First-principles data

1. monoclinic GaIr<sub>2</sub> (110) (P2/m, no. 10): DFT (r2SCAN) specific surface energy 1.93 J m-2
2. monoclinic Sc<sub>5</sub>Lu<sub>5</sub>CaSiO<sub>18</sub> (100) (Cm, no. 8): DFT (r2SCAN) specific surface energy 1.12 J m-2
3. monoclinic Zn<sub>3</sub>Na<sub>2</sub>O<sub>2</sub>Se<sub>2</sub> (11-1) (C2/c, no. 15): DFT (r2SCAN) specific surface energy 0.48 J m-2
4. cubic WTaK<sub>2</sub>O<sub>6</sub> (211) (Fm-3m, no. 225): DFT (r2SCAN) specific surface energy 1.23 J m-2
5. cubic PbPd<sub>2</sub>La (331) (Fm-3m, no. 225): DFT (r2SCAN) (remark: perhaps lowered by a distortion) specific surface energy 0.82 J m-2
6. cubic Ti<sub>2</sub>SrRaO<sub>6</sub> (310) (Pm-3m, no. 221): r2SCAN+rVV10 specific surface energy 1.38 J m-2
7. tetragonal AlCu<sub>17</sub>P<sub>9</sub> (100) (I-4m2, no. 119): DFT (r2SCAN) specific surface energy 0.96 J m-2
8. tetragonal ZnCdGe<sub>2</sub>As<sub>4</sub> (102) (I-4, no. 82): DFT (r2SCAN) specific surface energy 0.65 J m-2
9. tetragonal InRu<sub>3</sub>Sc<sub>4</sub> (210) (P4/mmm, no. 123): DFT (r2SCAN) specific surface energy 1.74 J m-2
10. trigonal YLa<sub>7</sub>O<sub>12</sub> (02-21) (P3m1, no. 156): DFT (r2SCAN) specific surface energy 0.79 J m-2
11. tetragonal In<sub>4</sub>K (100) (I4/mmm, no. 139): DFT (r2SCAN) specific surface energy 0.47 J m-2
12. monoclinic BeSiAs<sub>2</sub> (100) (P2<sub>1</sub>, no. 4): DFT (r2SCAN) specific surface energy 0.89 J m-2
13. trigonal In<sub>2</sub>Ni<sub>2</sub>Mn (0001) (P-3m1, no. 164): DFT (r2SCAN) specific surface energy 1.03 J m-2
14. monoclinic Zr<sub>5</sub>MgCe<sub>2</sub>N<sub>10</sub> (010) (Cm, no. 8): DFT (r2SCAN) specific surface energy 2.18 J m-2
15. rhombohedral Be<sub>27</sub>PoS<sub>26</sub> (11-20) (R3m, no. 160): DFT (r2SCAN) specific surface energy 0.58 J m-2
16. TbIr2Si2 (P4/nmm), (113) surface: DFT (r2SCAN) specific surface energy 1.87 J m-2
17. TiO<sub>2</sub>-OI (111): DFT (r2SCAN) specific surface energy 0.95 J m-2; vs lab value: TiO2 (brookite, Pbca): mean surface energy = 1 J/m² (calorimetry)
18. cubic Pa<sub>2</sub>Yb<sub>2</sub>O<sub>7</sub> (331) (Fd-3m, no. 227): DFT (r2SCAN) specific surface energy 1.00 J m-2
19. tetragonal Zr<sub>6</sub>GeSi (211) (P-4, no. 81): DFT (r2SCAN) specific surface energy 1.95 J m-2
20. tetragonal SnGaScBa<sub>2</sub>O<sub>3</sub> (100) (P4/nmm, no. 129): DFT (r2SCAN) specific surface energy 0.68 J m-2
21. orthorhombic Bi<sub>2</sub>Ru (001) (Pnnm, no. 58): r2SCAN+rVV10 specific surface energy 1.12 J m-2
22. tetragonal BiLa<sub>2</sub> (112) (I4/mmm, no. 139): r2SCAN+rVV10 specific surface energy 0.87 J m-2
23. tetragonal Be<sub>2</sub>BaAs<sub>2</sub> (001) (I4/mmm, no. 139): r2SCAN+rVV10 specific surface energy 0.79 J m-2
24. orthorhombic Al<sub>2</sub>SbAs (110) (Pmc2<sub>1</sub>, no. 26): r2SCAN+rVV10 specific surface energy 0.73 J m-2